DFT-PBEsol run on Ge6SSe3Te2 in P3m1, trigonal, +3% biaxial strain in the (0001) plane, other dimensions held (remark: doubtful: two programs disagree under PBEsol) finished: energy relative to the unstrained cell = 16.08 meV/atom
DFT-PBEsol run on Sr2AlNbO6 in Fm-3m, +1.5% biaxial strain in the (111) plane finished: energy relative to the unstrained cell = 6.076 meV/atom, mean in-plane stress, positive in tension = 5.432 GPa
hybrid DFT (HSE06) run on D03 Fe3Si, -3% uniaxial strain along [111] (remark: doubtful) finished: energy relative to the unstrained cell = -45.64 meV/atom, uniaxial stress, positive in tension = -1.702 GPa
CHGNet 0.3.0 (machine-learned potential) run on chromium molybdenum silicide (Cr3Mo3Si2) in R-3, rhombohedral, +1% uniaxial strain along [1-100] finished: energy relative to the unstrained cell = 0.662 meV/atom, uniaxial stress, positive in tension = 1.549 GPa
DFT (r2SCAN) run on lithium uranium oxide (Li6UO6) in R-3m, rhombohedral, +3% uniaxial strain along [1-100], other dimensions held finished: energy relative to the unstrained cell = 4.688 meV/atom, uniaxial stress, positive in tension = 4.326 GPa
DFT (r2SCAN) run on α-AgGaO2, +0.8% uniaxial strain along [0001] finished: energy relative to the unstrained cell = 0.929 meV/atom, uniaxial stress, positive in tension = 3.254 GPa
r2SCAN+D3(BJ) run on C14H14N4O6 in P-1, triclinic, +1.2% uniaxial strain along [010] finished: energy relative to the unstrained cell = 0.060 meV/atom, uniaxial stress, positive in tension = 0.213 GPa
GFN1-xTB (tight binding) run on Pb5Mg2Se2Te5 in R3m, rhombohedral, +0.5% biaxial strain in the (0001) plane finished: energy relative to the unstrained cell = 0.322 meV/atom, mean in-plane stress, positive in tension = 0.385 GPa
PET-OMat-S (machine-learned potential) run on ordered Y3Sc0.5In0.5N4 in P2/m, monoclinic, -0.8% uniaxial strain along [100] finished: energy relative to the unstrained cell = 0.734 meV/atom, uniaxial stress, positive in tension = -2.100 GPa
DFT (r2SCAN) run on indium oxide (In2O3) in Pbcn, orthorhombic, +2.4% shear strain between [001] and [010] finished: energy relative to the unstrained cell = 1.430 meV/atom, shear stress = 1.528 GPa
PET-OMat-S (machine-learned potential) run on intermetallic Ba2PtNi3 in R-3m, rhombohedral, +2% uniaxial strain along [0001], other dimensions held finished: energy relative to the unstrained cell = 2.899 meV/atom, uniaxial stress, positive in tension = 2.319 GPa
rigid-ion Morse (force field) run on zinc oxide (ZnO) in P3m1, trigonal, +1.2% uniaxial strain along [11-20] finished: energy relative to the unstrained cell = 0.526 meV/atom, uniaxial stress, positive in tension = 1.195 GPa
GFN1-xTB (tight binding) run on In5AlP5Sb in Pmm2, orthorhombic, +2% uniaxial strain along [100] finished: energy relative to the unstrained cell = 2.106 meV/atom, uniaxial stress, positive in tension = 1.272 GPa
r2SCAN+rVV10 run on zirconium tin platinum selenide (ZrSnPt2Se8) in P1, triclinic, -1% biaxial strain in the (001) plane finished: energy relative to the unstrained cell = 1.440 meV/atom, mean in-plane stress, positive in tension = -0.925 GPa
DFT-PBEsol run on ordered In0.8Ga0.2N in I-4, tetragonal, -1.2% biaxial strain in the (001) plane finished: energy relative to the unstrained cell = 2.052 meV/atom, mean in-plane stress, positive in tension = -1.918 GPa
DFT (r2SCAN) run on intermetallic TaV5Rh2 in P-4m2, tetragonal, -2% biaxial strain in the (001) plane finished: energy relative to the unstrained cell = 18.62 meV/atom, mean in-plane stress, positive in tension = -10.66 GPa
r2SCAN+D3(BJ) run on strontium bismuth oxide (SrBi2O4) in C2/m, monoclinic, -1% biaxial strain in the (100) plane finished: energy relative to the unstrained cell = 1.297 meV/atom, mean in-plane stress, positive in tension = -0.920 GPa
PET-OMAD-S (machine-learned potential) run on intermetallic CaLiGa3 in I-4m2, tetragonal, -4.5% uniaxial strain along [100] finished: energy relative to the unstrained cell = 6.988 meV/atom, uniaxial stress, positive in tension = -2.305 GPa
PET-OMAD-S (machine-learned potential) run on cotunnite (PbCl2) in Pnma, +1.5% shear strain between [010] and [100] finished: energy relative to the unstrained cell = 0.372 meV/atom, shear stress = 0.310 GPa
r2SCAN+D3(BJ) run on zirconium palladium silicide (ZrPdSi) in Pnma, orthorhombic, +3% biaxial strain in the (001) plane finished: energy relative to the unstrained cell = 27.91 meV/atom, mean in-plane stress, positive in tension = 8.746 GPa
MACE-MPA-0 (machine-learned potential) run on gahnite (ZnAl2O4), +4.5% shear strain between [001] and [110] finished: energy relative to the unstrained cell = 8.165 meV/atom, shear stress = 5.961 GPa
DFT-PBEsol run on intermetallic RuGa2 in Fddd, orthorhombic, +1% biaxial strain in the (001) plane, other dimensions held finished: energy relative to the unstrained cell = 2.809 meV/atom, mean in-plane stress, positive in tension = 3.652 GPa
EAM (force field) run on intermetallic TiTa7 in P4/mmm, tetragonal, +2% uniaxial strain along [001], other dimensions held finished: energy relative to the unstrained cell = 5.246 meV/atom, uniaxial stress, positive in tension = 4.690 GPa
PET-OMAD-S (machine-learned potential) run on Y6AsBi3Sb2 in C2, monoclinic, +3% uniaxial strain along [100], other dimensions held finished: energy relative to the unstrained cell = 7.960 meV/atom, uniaxial stress, positive in tension = 2.913 GPa